{"formula": "sinoite (disilicon dinitride oxide)", "case": "-1% uniaxial strain parallel to [100]", "xc": "BLYP+D3", "electron effective mass m* [m0]": 0.51}
{"formula": "Sr2HfTiO6", "sg": "P4/mmm", "case": "at 10 GPa", "xc": "PBEsol", "remark": "doubtful", "electron effective mass m* [m0]": 0.62}
{"formula": "Mg2Cd3STe4", "sg": "Cm", "case": "-2.4% uniaxial strain along [010]", "xc": "PBE", "electron effective mass m* [m0]": 0.12}
{"formula": "HfZr2SiO8", "sg": "P2/m", "xc": "PBEsol", "electron effective mass m* [m0]": 0.66}
{"formula": "SnSSe", "sg": "Cm", "xc": "r2SCAN+D3(BJ)", "electron effective mass m* [m0]": 0.38}
{"formula": "wurtzite beryllium sulfide", "xc": "LDA", "electron effective mass m* [m0]": 0.41}
{"formula": "SnC7", "sg": "P-43m", "case": "in the GeC7 lattice", "xc": "revPBE", "remark": "doubtful", "electron effective mass m* [m0]": 0.47}
{"formula": "Mg2SnSiN4", "sg": "I-4", "xc": "PBE", "electron effective mass m* [m0]": 0.25}